Calculated properties

Li₂LaYS₄ [I4̄m2, tetragonal] by DFT-PBEsol => mean electron effective mass 0.42 m_e
Cd₂InSbO₆ [R3, rhombohedral] by TASK => hole mass (harmonic mean over directions) 2.323 m_e
WTiMoS₆ [P3m1, trigonal] by r2SCAN+D3(BJ) => formation energy -1.15 eV/atom
C₄H₁₂Cl₂CuN₂₀ [P4nc, tetragonal] by r2SCAN+D3(BJ) => shear modulus (Hill average) 10.89 GPa, Young's modulus (Hill average) 27.98 GPa, elastic constant C11 34.95 GPa, elastic constant C12 23.80 GPa, elastic constant C13 12.74 GPa, elastic constant C33 30.40 GPa
C3H3N3S3 [P-1], at 2 GPa by HSE06+D3(BJ) => lowest optical phonon at the zone centre (negative if imaginary) 25.29 cm⁻¹
alpha-cristobalite germanium(IV) oxide by DFT-HSE06 => mean electron effective mass 0.45 m_e
MnVO₄ [Cmmm, orthorhombic] by PET-OMat-S (machine-learned potential) (remark: without LO-TO splitting) => highest zone-center phonon frequency 672 cm-1
K₆Na₆BiP₃ [Cm, monoclinic] by DFT-r2SCAN => theoretical smallest direct gap 0.543 eV
MnFe₃Pd₃Ni [Pmm2, orthorhombic], +2.4% isotropic strain within the (001) plane by vdW-DF-cx => net magnetic moment 1.77 μB/atom
ScIn₃S₆ [R3̄, rhombohedral], +1% isotropic strain within the (101̄0) plane by DFT-r2SCAN => mean electron effective mass 0.18 m_e
Mg4Zn3CdSe8 [C2] by DFT-r2SCAN => volume 25.2 Å³/atom
Li₂SnI₄ [P1, triclinic], P1 site ordering, fraction of unlike pairs = 62% by DFT-PBEsol => volume 32.8 Å³/atom
Fe₂Ir₄Ni₃ [C2/m, monoclinic] by DFT (LDA) (remark: not the ground state) => net magnetic moment 0.47 μB/atom
columbium carbide (NbC) [P6₃/mmc, hexagonal] by OFR2 => density of states within about 0.4 eV of the Fermi level 0.390 states/eV per atom, energy relative to the rocksalt structure 17.44 meV/atom
FePb₂TaO₆ [I4/m, tetragonal] by MACE-MPA-0 (machine-learned potential) (remark: not the ground state; without LO-TO splitting) => highest zone-center phonon frequency 759 cm-1
Zr₃VSi₄C₈ [P1, triclinic] by DFT-PBEsol => volume 12.1 Å³/atom